Relaxed structures from a DFT study of interstitial H near the interface of Al2O3 on Si(001)

They can include metastable forms and reference structures, such as a clean host or a free molecule. Learned potentials proposed many of the starting structures, and made any amorphous part.

A periodic cell (Al54H5O93Si104, charge -1), relaxed in r2SCAN:
256
Lattice="10.8885 0 0 0 10.8885 0 0.0498 0.3116 31.9149" pbc="T T T"
O 1.443 4.255 0.037
O 4.036 7.108 0.099
Si 8.372 2.593 0.545
Si 0.234 5.311 0.524
Si 5.106 5.936 0.528
Si 6.007 10.442 0.492
Si 7.738 8.777 0.633
Si 10.699 0.455 0.675
Si 2.56 3.204 0.689
Si 3.045 8.27 0.71
Si 6.867 1.353 1.836
Si 1.383 6.979 1.8
Si 6.805 6.989 1.832
Si 9.563 4.181 1.871
Si 9.495 9.713 1.875
Si 1.432 1.565 1.952
Si 4.103 4.356 1.975
Si 4.313 9.694 1.995
Si 5.515 2.857 3.145
Si 2.843 0.172 3.227
Si 8.203 5.607 3.156
Si 0.035 8.332 3.167
Si 8.208 0.153 3.342
Si 0.007 2.872 3.316
Si 2.707 5.677 3.305
Si 5.545 8.285 3.367
Si 6.854 4.236 4.538
Si 1.418 9.693 4.545
Si 4.154 1.557 4.592
Si 1.38 4.266 4.638
Si 9.556 6.976 4.553
Si 9.566 1.519 4.677
Si 4.107 6.977 4.666
Si 6.881 9.661 4.702
Si 5.492 5.58 5.944
Si 0.073 0.145 5.959
Si 5.488 0.178 5.982
Si 2.77 2.895 5.961
Si 8.193 2.911 5.972
Si 0.017 5.634 5.965
Si 8.246 8.301 6.008
Si 2.751 8.357 5.973
Si 1.412 1.52 7.328
Si 6.848 1.541 7.345
Si 4.131 4.248 7.318
Si 9.555 4.269 7.335
Si 6.846 6.942 7.332
Si 1.398 6.986 7.327
Si 4.111 9.707 7.339
Si 9.609 9.685 7.333
Si 2.755 0.164 8.71
Si 8.236 0.166 8.676
Si 0.033 2.887 8.678
Si 5.478 2.905 8.691
Si 2.77 5.611 8.67
Si 8.204 5.61 8.714
Si 0.064 8.346 8.701
Si 5.481 8.326 8.68
Si 4.12 1.54 10.035
Si 1.403 4.25 10.029
Si 9.582 6.999 10.039
Si 6.868 9.69 10.027
Si 9.569 1.528 10.071
Si 6.839 4.249 10.07
Si 4.122 6.962 10.053
Si 1.393 9.697 10.094
Si 5.522 0.202 11.355
Si 2.743 2.872 11.394
Si 8.179 2.873 11.431
Si 0.047 5.631 11.374
Si 5.503 5.627 11.432
Si 2.754 8.307 11.422
Si 8.231 8.347 11.411
Si 0.028 0.175 11.464
Si 4.123 4.218 12.724
Si 9.552 4.288 12.705
Si 4.18 9.712 12.659
Si 1.395 1.549 12.819
Si 6.827 1.507 12.834
Si 1.384 6.944 12.798
Si 6.908 6.981 12.79
Si 9.524 9.718 12.837
Si 5.577 8.453 14.04
Si 10.877 2.991 14.097
Si 2.765 5.516 14.083
Si 2.846 11.005 14.06
Si 5.436 2.883 14.162
Si 8.25 5.588 14.168
Si 10.867 8.303 14.15
Si 8.151 0.174 14.275
Si 4.215 7.005 15.178
Si 1.441 9.672 15.377
Si 9.509 1.675 15.519
Si 6.829 4.215 15.52
Si 1.306 4.316 15.515
Si 4.075 1.506 15.558
Si 9.561 6.952 15.601
Si 6.757 9.705 15.705
Si 0.479 0.623 16.409
Si 2.135 2.35 16.551
Si 5.691 5.932 16.622
Si 2.793 8.162 16.565
Si 7.955 2.744 17.031
Si 0.404 6.128 17.021
O 1.897 6.874 17.018
Si 7.973 8.113 16.994
Si 5.578 0.452 17.076
O 6.852 6.915 17.3
O 6.96 1.398 17.497
H 4.861 5.411 17.728
H 0.178 0.328 17.843
O 3.666 8.785 17.77
H 10.696 7.229 17.9
O 2.216 2.345 18.229
O 0.506 5.054 18.29
O 8.493 8.77 18.382
O 8.257 3.358 18.476
O 5.206 0.383 18.729
Al 1.127 3.614 19.246
Al 1.63 0.845 19.264
O 1.533 10.017 19.299
Al 7.028 0.895 19.387
Al 3.743 8.285 19.42
O 8.79 0.621 19.59
O 2.566 4.646 19.627
O 5.444 7.617 19.6
O 0.366 2.047 19.683
O 5.501 4.676 19.835
Al 1.193 6.017 19.818
O 7.959 5.625 19.881
Al 8.657 9.648 19.913
Al 6.295 6.172 20.015
O 2.274 7.469 19.97
Al 7.602 3.786 20.14
O 6.584 2.278 20.334
O 10.754 7.165 20.316
O 6.918 10.18 20.331
Al 4.454 0.208 20.406
Al 0.881 8.762 20.361
O 2.911 1.051 20.503
Al 9.844 1.614 20.614
Al 3.971 4.412 20.581
O 0.365 4.615 20.646
O 4.296 9.4 20.693
Al 9.133 6.64 20.753
O 10.182 9.628 20.788
Al 6.033 8.719 20.964
O 8.084 8.114 21.093
O 9.064 3.136 21.163
O 4.161 3.027 21.647
O 6.125 6.606 21.783
O 5.218 0.723 21.942
O 10.617 0.929 22.039
O 3.435 5.484 22.012
Al 2.857 1.868 22.072
Al 5.866 2.487 22.076
O 6.932 4.047 22.075
O 1.391 9.207 22.116
Al 10.435 4.434 22.164
O 9.085 5.681 22.272
O 1.571 3.059 22.442
Al 10.656 10.032 22.501
Al 4.671 6.47 22.749
O 6.225 9.129 22.743
O 7.37 1.66 22.925
Al 8.209 8.449 22.892
Al 6.671 10.923 22.909
Al 8.333 3.11 22.972
Al 2.192 4.623 22.969
O 0.735 5.579 23.088
Al 7.233 5.569 23.104
O 9.999 8.307 23.184
O 2.215 0.831 23.336
O 3.994 7.967 23.261
O 8.352 10.216 23.267
O 10.078 3.158 23.449
Al 2.436 8.769 23.413
Al 0.451 1.805 23.494
Al 10.913 6.986 23.938
O 5.303 2.73 23.984
O 5.501 5.582 23.998
O 7.666 7.149 23.964
O 10.768 10.812 24.24
O 7.958 4.338 24.325
Al 4.994 9.166 24.284
O 3.01 4.146 24.445
O 5.734 10.818 24.507
O 1.473 7.833 24.571
Al 4.772 4.211 24.711
O 3.207 9.717 24.776
Al 9.155 10.479 24.838
Al 2.155 0.435 25.093
Al 5.088 1.418 25.096
O 1.059 2.051 25.287
O 10.26 6.169 25.363
Al 8.883 5.066 25.594
Al 7.419 7.68 25.647
O 3.459 1.565 25.704
O 5.731 8.287 25.654
O 8.574 9.045 25.713
Al 2.332 3.153 25.844
O 8.576 0.607 26.192
Al 2.033 8.457 26.178
O 1.437 10.231 26.442
O 4.521 4.35 26.493
O 7.735 6.103 26.453
O 5.889 2.012 26.571
O 1.862 4.906 26.579
O 9.889 4.232 26.812
O 3.492 7.438 26.758
Al 0.296 5.764 26.911
Al 3.414 5.707 27.057
Al 7.374 1.376 27.178
O 0.826 7.536 27.177
Al 5.202 8.116 27.42
Al 8.244 9.759 27.369
O 2.756 2.891 27.724
Al 4.745 2.87 27.679
O 7.261 8.3 27.694
Al 0.417 10.874 27.743
Al 9.685 2.991 27.994
O 9.951 9.734 27.971
O 7.975 2.661 28.173
Al 7.629 6.601 28.175
O 7.069 10.897 28.223
O 10.625 1.532 28.335
O 5.67 6.55 28.269
O 4.694 9.435 28.377
O 9.453 6.903 28.529
Al 10.667 8.142 28.479
O 0.524 5.248 28.683
O 4.444 1.362 28.781
Al 1.916 4.208 28.83
O 3.333 5.284 28.841
Al 2.715 1.553 28.948
O 1.808 10.954 28.932
O 5.617 3.783 28.959
Al 5.466 10.762 29.118
O 7.974 5.238 29.297
Al 5.013 5.405 29.417
Al 7.3 3.648 29.528
Al 9.826 5.425 29.616
O 9.914 3.529 29.682
O 1.654 2.714 29.876
O 0.585 8.587 29.888
Al 10.863 2.093 30.178
Al 1.412 9.955 30.373
O 5.712 10.926 30.837
O 0.403 0.445 31.026
O 5.533 5.566 31.035
O 7.541 3.169 31.15
O 10.293 6.034 31.167
H 8.204 8.716 31.16
H 3.423 2.892 31.521
O 2.635 9.638 31.497
O 9.792 2.002 31.877

A periodic cell (Al54H5O93Si104, charge +1), relaxed in HSE06:
256
Lattice="10.8885 0 0 0 10.8885 0 0.0498 0.3116 31.9149" pbc="T T T"
O 1.45 4.231 0.05
O 4.026 7.072 0.116
Si 8.364 2.57 0.549
Si 0.236 5.281 0.536
Si 5.103 5.908 0.533
Si 5.999 10.421 0.499
Si 10.689 0.44 0.691
Si 2.554 3.177 0.717
Si 3.034 8.235 0.71
Si 7.727 8.757 0.654
Si 6.864 1.325 1.842
Si 1.381 6.947 1.814
Si 6.796 6.963 1.845
Si 9.56 4.152 1.879
Si 9.488 9.688 1.889
Si 1.421 1.542 1.977
Si 4.107 4.329 1.987
Si 4.302 9.664 1.993
Si 2.839 0.141 3.234
Si 5.516 2.825 3.152
Si 8.2 5.579 3.162
Si 0.031 8.302 3.173
Si 8.204 0.127 3.349
Si 10.887 2.847 3.331
Si 2.709 5.648 3.313
Si 5.534 8.258 3.37
Si 6.858 4.2 4.542
Si 1.418 9.656 4.55
Si 4.158 1.522 4.595
Si 1.384 4.235 4.641
Si 9.558 6.942 4.557
Si 9.563 1.486 4.686
Si 4.106 6.945 4.674
Si 6.879 9.628 4.701
Si 5.495 5.544 5.943
Si 0.074 0.109 5.959
Si 5.492 0.143 5.983
Si 2.773 2.859 5.957
Si 8.193 2.875 5.979
Si 0.022 5.599 5.966
Si 2.748 8.32 5.98
Si 8.246 8.268 6.003
Si 1.421 1.481 7.32
Si 6.854 1.5 7.349
Si 4.138 4.205 7.314
Si 9.567 4.227 7.332
Si 1.4 6.944 7.337
Si 6.853 6.904 7.324
Si 9.611 9.648 7.331
Si 4.118 9.666 7.335
Si 2.762 0.122 8.696
Si 8.243 0.123 8.679
Si 0.044 2.841 8.672
Si 5.481 2.862 8.688
Si 2.785 5.567 8.669
Si 8.215 5.571 8.699
Si 0.058 8.304 8.702
Si 5.492 8.287 8.672
Si 4.131 1.482 10.027
Si 1.419 4.199 10.02
Si 6.857 4.207 10.047
Si 4.147 6.916 10.045
Si 9.572 6.958 10.04
Si 6.876 9.643 10.028
Si 9.587 1.481 10.068
Si 1.405 9.654 10.075
Si 0.059 5.589 11.346
Si 5.534 0.151 11.356
Si 2.757 2.811 11.38
Si 8.188 2.832 11.408
Si 5.547 5.59 11.419
Si 2.776 8.271 11.392
Si 8.214 8.291 11.429
Si 0.041 0.112 11.457
Si 4.186 4.144 12.668
Si 9.551 4.262 12.671
Si 1.4 6.912 12.748
Si 4.197 9.649 12.658
Si 1.422 1.47 12.806
Si 6.853 1.464 12.813
Si 6.902 6.937 12.849
Si 9.529 9.655 12.83
Si 10.841 2.9 14.015
Si 2.847 5.499 13.96
Si 5.49 2.852 14.146
Si 10.897 8.252 14.132
Si 5.52 8.389 14.109
Si 2.877 10.931 14.067
Si 8.284 5.53 14.194
Si 8.162 11.01 14.251
Si 1.452 4.167 15.28
Si 4.16 6.907 15.268
Si 1.455 9.603 15.384
Si 4.158 1.437 15.516
Si 9.52 1.618 15.495
Si 6.872 4.166 15.542
Si 9.598 6.922 15.627
Si 6.765 9.681 15.7
Si 0.501 0.583 16.376
Si 2.202 2.259 16.444
Si 5.741 5.883 16.65
Si 2.651 8.02 16.633
Si 0.482 5.732 16.686
Si 8.01 2.684 17.041
Si 7.992 8.111 16.976
Si 5.622 0.435 17.111
O 1.558 6.889 17.263
O 6.872 6.933 17.283
O 7.018 1.345 17.532
H 0.206 0.401 17.831
H 4.987 5.323 17.784
O 3.568 8.601 17.809
O 2.254 2.4 18.132
O 0.336 4.92 18.126
O 8.634 8.777 18.317
O 8.396 3.284 18.467
O 5.19 0.406 18.739
H 10.006 7.816 18.751
Al 1.164 3.606 18.987
Al 1.673 0.973 19.228
O 1.641 10.162 19.233
Al 7.071 0.868 19.433
O 10.432 7.272 19.439
Al 1.051 6.167 19.529
Al 3.713 8.261 19.475
O 8.837 0.578 19.68
O 0.393 2.164 19.655
O 2.317 4.757 19.654
O 5.392 7.604 19.678
O 5.226 4.799 19.824
O 7.878 5.535 19.86
Al 8.697 9.561 19.949
O 2.11 7.583 20.023
Al 7.749 3.732 20.134
Al 6.235 6.124 20.108
O 6.955 10.093 20.238
O 6.63 2.326 20.279
Al 4.401 0.288 20.412
Al 1.07 9.054 20.417
O 2.877 1.179 20.515
Al 9.893 1.632 20.628
Al 3.778 4.515 20.636
O 10.82 5.332 20.657
Al 9.245 6.389 20.669
O 4.239 9.465 20.664
O 10.288 9.558 20.776
O 8.236 8.024 21.045
Al 5.969 8.769 20.953
O 9.178 3.172 21.162
O 4.1 3.105 21.662
O 5.316 0.759 21.848
O 6.157 6.619 21.832
O 10.639 0.921 22.033
Al 2.647 2.12 22.014
Al 5.863 2.536 22.049
O 6.956 4.046 22.045
O 3.402 5.626 22.033
O 1.458 3.466 22.07
Al 10.545 4.47 22.197
O 1.446 9.357 22.172
O 9.025 5.644 22.326
Al 10.609 10.036 22.537
O 6.21 9.177 22.688
Al 4.708 6.505 22.8
Al 8.281 8.361 22.83
O 7.444 1.677 22.874
Al 6.724 10.953 22.86
Al 8.367 3.158 22.973
Al 2.184 4.781 23.002
Al 7.263 5.567 23.112
O 0.723 5.674 23.185
O 10.065 8.31 23.194
O 8.402 10.165 23.166
O 4.011 7.993 23.305
O 2.066 1.171 23.354
O 10.121 3.15 23.477
Al 2.48 8.83 23.456
Al 0.289 1.693 23.672
O 5.337 2.734 23.941
O 5.495 5.551 24.007
O 7.653 7.17 23.966
Al 0.049 7.048 24.059
O 7.972 4.332 24.339
Al 5.033 9.245 24.25
O 10.669 10.864 24.261
O 2.972 4.075 24.379
O 5.842 10.866 24.477
O 1.508 7.934 24.634
O 3.294 9.964 24.558
Al 4.737 4.18 24.69
Al 9.051 10.485 24.82
Al 2.232 0.523 25.097
Al 5.141 1.442 25.078
O 1.036 2.019 25.43
O 10.241 6.207 25.428
Al 8.87 5.079 25.618
O 5.702 8.333 25.643
O 3.508 1.641 25.694
Al 7.382 7.691 25.651
O 8.53 9.057 25.687
Al 2.318 3.189 25.882
O 8.527 0.613 26.173
Al 1.981 8.421 26.303
O 7.703 6.107 26.443
O 1.513 10.224 26.416
O 4.453 4.334 26.463
O 1.848 4.943 26.516
O 5.898 2.038 26.567
O 9.877 4.233 26.826
O 3.47 7.448 26.778
Al 0.275 5.734 26.959
Al 3.385 5.705 27.075
Al 7.362 1.382 27.199
O 0.798 7.513 27.243
Al 5.198 8.124 27.423
Al 8.228 9.765 27.355
Al 4.72 2.863 27.671
O 7.26 8.291 27.671
Al 0.435 10.877 27.713
O 2.729 2.909 27.756
O 9.956 9.732 27.906
Al 9.689 2.983 28.011
O 7.979 2.652 28.19
Al 7.617 6.586 28.172
O 7.06 10.891 28.222
O 10.623 1.517 28.341
O 5.657 6.55 28.26
O 4.694 9.437 28.378
O 9.442 6.873 28.532
Al 10.613 8.149 28.508
O 0.534 5.206 28.699
O 4.43 1.354 28.766
O 5.606 3.783 28.939
Al 1.922 4.186 28.935
O 3.322 5.281 28.85
O 1.8 10.937 28.927
Al 2.703 1.54 28.957
Al 5.46 10.758 29.131
O 7.965 5.223 29.293
Al 5.011 5.404 29.416
Al 7.284 3.639 29.537
Al 9.817 5.4 29.634
O 9.919 3.51 29.696
O 1.656 2.677 29.917
O 0.511 8.618 29.908
Al 10.854 2.064 30.192
Al 1.394 9.949 30.384
O 5.708 10.919 30.845
O 0.407 0.438 31.047
O 5.525 5.551 31.033
O 7.539 3.161 31.156
O 10.304 6.006 31.175
H 8.202 8.689 31.189
O 2.619 9.585 31.488
H 3.414 2.855 31.556
O 9.781 1.976 31.887

A periodic cell (Al54H5O93Si104, net moment 1 μB), relaxed in HSE06:
256
Lattice="10.8885 0 0 0 10.8885 0 0.0498 0.3116 31.9149" pbc="T T T"
O 1.42 4.238 0.089
O 4.012 7.099 0.131
Si 5.09 5.935 0.545
Si 5.994 10.434 0.516
Si 8.369 2.588 0.563
Si 0.217 5.301 0.55
Si 10.687 0.463 0.694
Si 2.539 3.194 0.732
Si 3.023 8.257 0.739
Si 7.722 8.777 0.674
Si 6.855 1.351 1.849
Si 1.363 6.97 1.827
Si 9.542 4.181 1.895
Si 6.78 6.989 1.86
Si 9.482 9.72 1.899
Si 1.409 1.563 1.992
Si 4.093 4.355 1.994
Si 4.293 9.69 2.014
Si 2.826 0.168 3.249
Si 5.503 2.854 3.158
Si 8.18 5.607 3.175
Si 0.018 8.334 3.183
Si 10.873 2.875 3.341
Si 2.694 5.674 3.323
Si 8.192 0.156 3.359
Si 5.523 8.286 3.389
Si 4.139 1.559 4.602
Si 6.834 4.235 4.554
Si 9.533 6.982 4.561
Si 1.399 9.692 4.562
Si 9.543 1.522 4.697
Si 1.364 4.268 4.651
Si 4.085 6.978 4.685
Si 6.863 9.664 4.713
Si 0.053 0.147 5.97
Si 5.471 0.183 5.988
Si 2.753 2.896 5.968
Si 8.171 2.914 5.987
Si 5.472 5.581 5.955
Si 10.885 5.642 5.963
Si 8.227 8.306 6.016
Si 2.728 8.359 5.988
Si 1.395 1.524 7.333
Si 4.11 4.249 7.326
Si 9.54 4.278 7.332
Si 6.827 6.947 7.335
Si 1.366 6.992 7.333
Si 4.094 9.713 7.341
Si 9.586 9.692 7.342
Si 6.825 1.544 7.353
Si 2.738 0.167 8.709
Si 8.214 0.173 8.682
Si 0.014 2.898 8.671
Si 5.455 2.905 8.697
Si 2.741 5.617 8.662
Si 8.19 5.615 8.709
Si 5.466 8.337 8.677
Si 0.035 8.352 8.711
Si 4.101 1.534 10.04
Si 1.383 4.256 10.024
Si 4.091 6.975 10.028
Si 9.545 7.009 10.047
Si 6.849 9.697 10.032
Si 9.547 1.551 10.061
Si 6.825 4.255 10.055
Si 1.371 9.709 10.087
Si 5.506 0.203 11.366
Si 10.893 0.195 11.442
Si 2.722 2.874 11.383
Si 8.154 2.884 11.425
Si 0.025 5.638 11.36
Si 5.484 5.648 11.385
Si 2.741 8.323 11.403
Si 8.193 8.351 11.427
Si 4.15 4.207 12.668
Si 9.522 4.31 12.694
Si 4.159 9.71 12.666
Si 1.38 1.55 12.807
Si 6.819 1.513 12.837
Si 1.378 6.947 12.764
Si 6.839 6.997 12.793
Si 9.506 9.734 12.815
Si 2.82 5.539 13.993
Si 2.842 0.137 14.051
Si 10.813 2.963 14.059
Si 8.173 5.59 14.13
Si 5.508 8.448 14.088
Si 10.905 8.362 14.092
Si 5.435 2.904 14.152
Si 8.136 0.167 14.272
Si 1.476 4.162 15.336
Si 4.144 6.987 15.251
Si 9.218 7.314 15.312
Si 1.444 9.704 15.371
Si 4.083 1.519 15.542
Si 9.482 1.675 15.523
Si 6.814 4.227 15.534
Si 6.704 9.744 15.707
Si 0.449 0.622 16.418
H 10.143 6.146 16.48
Si 2.154 2.279 16.576
Si 2.668 8.143 16.604
Si 5.678 5.933 16.651
Si 0.664 5.687 16.847
Si 7.948 2.756 17.041
Si 7.875 8.193 17.02
Si 5.572 0.49 17.081
O 1.528 7.042 17.105
O 6.828 6.944 17.298
O 6.963 1.41 17.503
H 0.151 0.315 17.846
H 4.897 5.381 17.776
O 3.592 8.675 17.802
O 2.221 2.329 18.242
O 0.597 4.986 18.299
O 8.528 8.769 18.373
O 8.27 3.36 18.477
O 5.202 0.396 18.722
Al 1.646 0.819 19.302
Al 1.172 3.572 19.328
O 1.526 10 19.299
Al 7.051 0.891 19.392
Al 3.748 8.258 19.464
O 8.808 0.605 19.603
O 5.442 7.591 19.648
O 0.39 2.019 19.715
O 2.591 4.625 19.681
Al 1.226 5.997 19.843
O 5.504 4.668 19.857
O 7.96 5.611 19.882
Al 8.667 9.633 19.923
O 2.282 7.446 20.023
Al 6.304 6.153 20.075
O 10.737 7.155 20.139
Al 7.622 3.773 20.157
O 6.602 2.268 20.338
O 6.925 10.162 20.29
Al 4.485 0.218 20.412
Al 0.88 8.751 20.369
O 2.932 1.044 20.517
Al 9.854 1.595 20.638
Al 4 4.399 20.637
O 0.362 4.619 20.642
Al 9.148 6.628 20.729
O 4.311 9.412 20.682
O 10.189 9.598 20.803
Al 6.041 8.733 20.966
O 8.094 8.101 21.085
O 9.081 3.121 21.162
O 4.188 3 21.672
O 6.151 6.572 21.826
O 5.257 0.707 21.944
O 10.627 0.904 22.051
Al 2.871 1.86 22.091
Al 5.896 2.468 22.096
O 6.959 4.03 22.082
O 3.465 5.466 22.052
O 1.394 9.178 22.122
Al 10.459 4.432 22.179
O 9.12 5.682 22.251
O 1.593 3.062 22.431
Al 10.66 10.01 22.522
O 6.242 9.122 22.736
Al 4.698 6.455 22.792
O 7.398 1.646 22.932
Al 8.222 8.425 22.894
Al 6.693 10.911 22.933
Al 8.359 3.098 22.975
Al 2.213 4.61 23
O 0.76 5.579 23.084
Al 7.252 5.553 23.121
O 10.015 8.279 23.181
O 2.209 0.824 23.337
O 4.01 7.959 23.265
O 8.371 10.193 23.267
O 10.106 3.143 23.438
Al 2.448 8.755 23.423
Al 0.468 1.78 23.506
O 5.331 2.712 24.001
O 5.524 5.554 24.027
Al 0.043 6.975 23.957
O 7.682 7.134 23.971
O 10.771 10.795 24.25
O 8.003 4.332 24.318
Al 5 9.159 24.295
O 3.024 4.127 24.47
O 5.75 10.805 24.512
O 1.489 7.825 24.584
Al 4.788 4.185 24.735
O 3.221 9.718 24.758
Al 9.161 10.46 24.849
Al 2.169 0.419 25.1
Al 5.106 1.401 25.114
O 1.079 2.033 25.29
O 10.291 6.141 25.372
Al 8.905 5.055 25.606
O 3.473 1.546 25.695
Al 7.425 7.666 25.659
O 5.736 8.273 25.654
O 8.583 9.025 25.709
Al 2.358 3.122 25.864
O 8.562 0.576 26.199
Al 2.037 8.433 26.203
O 4.536 4.327 26.508
O 7.752 6.087 26.452
O 1.462 10.213 26.455
O 5.896 1.988 26.593
O 1.879 4.872 26.622
O 9.901 4.215 26.822
O 3.5 7.419 26.765
Al 0.307 5.743 26.935
Al 3.438 5.688 27.077
Al 7.381 1.352 27.204
O 0.834 7.515 27.191
Al 5.218 8.1 27.428
Al 8.252 9.745 27.366
O 2.785 2.861 27.729
Al 4.762 2.853 27.708
O 7.273 8.277 27.677
Al 0.435 10.856 27.762
Al 9.695 2.977 28.007
O 9.961 9.719 27.954
O 7.987 2.642 28.183
Al 7.643 6.581 28.174
O 7.083 10.872 28.243
O 10.639 1.519 28.34
O 5.684 6.532 28.271
O 4.719 9.417 28.385
O 9.462 6.886 28.533
Al 10.667 8.131 28.482
O 0.531 5.232 28.697
O 4.459 1.346 28.807
Al 1.93 4.195 28.804
O 3.353 5.263 28.849
Al 2.731 1.542 28.968
O 5.636 3.772 28.978
O 1.817 10.949 28.955
Al 5.479 10.74 29.142
O 7.988 5.224 29.298
Al 5.031 5.394 29.431
Al 7.321 3.635 29.541
Al 9.837 5.412 29.629
O 9.919 3.513 29.69
O 1.667 2.714 29.869
O 0.57 8.607 29.884
Al 10.882 2.089 30.183
Al 1.403 9.957 30.396
O 5.714 10.902 30.86
O 0.407 0.456 31.05
O 5.526 5.58 31.05
O 7.547 3.172 31.167
O 10.294 6.017 31.182
H 8.193 8.709 31.208
O 2.605 9.622 31.532
H 3.384 2.867 31.564
O 9.79 2.006 31.9
